| Crystal | Theory | Remark | Transition-state energy relative to the adsorbed reactant [eV] |
|---|---|---|---|
| surface reaction cyclo[CH2CH2CHCHCH](ads) → CpH(ads) + H(ads) on Al3Ta(110) with Al termination | rev-vdW-DF2 | this method missed its lab check | 1.25 |
| AlCl2* → AlCl* + Cl* on the Al-terminated RuAl(100) surface | optB88-vdW//rev-vdW-DF2 | the same calculation in rev-vdW-DF2 missed its lab check | 0.32 |